First-principles data

Formula & Case & Theory & Remark & Activation energy from the adsorbed reactant [eV] & Transition-state energy relative to the gas-phase reactant [eV] \\
\hline
the reaction Al(hfac)(CH3)2* → Al(CH3)2* + hfac* on Ru(0001) & hfac: hexafluoroacetylacetonate & r2SCAN+rVV10//rev-vdW-DF2 & the same calculation in rev-vdW-DF2 missed its lab check; only an estimate, as no saddle converged; further bonds break past the saddle & 0.98 & -2.53 \\